{"compound": "cubic perovskite KCdF3", "method": "PBEsol", "remark": "doubtful", "hole mass (harmonic mean over directions) [m_e]": 0.898}
{"compound": "HfZr3O8", "space_group": "C222", "system": "+0.75% biaxial strain in the (001) plane", "method": "PBE", "lattice constant a [Å]": 5.739, "lattice constant b [Å]": 10.81, "lattice constant c [Å]": 5.643, "density [g/cm³]": 5.502, "mean distance to the nearest neighbour [Å]": 2.081, "shortest distance from Hf to its first shell of neighbours [Å]": 2.077}